{"compound": "Ge4HfNb2V4Zr", "space_group": "I4mm", "method": "DFT (PBEsol)", "formation enthalpy [eV atom⁻¹]": -0.61}
{"compound": "Br5CuLi4", "space_group": "R3m", "method": "TASK", "harmonic average of the effective mass of holes over crystal directions [mₑ]": 1.473}
{"compound": "Cd3Mg2S3Se2", "space_group": "R3m", "method": "DFT (PBEsol)", "lowest ω_opt(Γ) (< 0 if imaginary) [cm^-1]": 29.02, "lattice contribution to the thermal conductivity normal to the c axis at 300 K [W/(m·K)]": 9.139, "average electronic part of the relative permittivity": 5.660, "n∞ (orientational average)": 2.379}
{"compound": "FePt2Rh", "space_group": "I-4m2", "system": "pressure: 4 GPa", "method": "SevenNet-l3i5 (machine-learned potential)", "remark": "without LO-TO splitting", "highest phonon wavenumber at q = 0 (without LO–TO splitting) [cm^-1]": 165}